{"compound": "SrSnTeO6", "space_group": "P312", "method": "r²SCAN", "CBM effective mass [m₀]": 0.45}
{"compound": "Ba2HgS5", "space_group": "Pnma", "method": "r2SCAN+rVV10", "CBM effective mass [m₀]": 0.98}
{"compound": "monoclinic Au₂NiGeO₄", "space_group": "P2/m", "method": "r2SCAN+U", "CBM effective mass [m₀]": 0.51}
{"compound": "tetragonal Sr₂K₃Cl₇", "space_group": "I4/mmm", "method": "r2SCAN+rVV10", "CBM effective mass [m₀]": 0.51}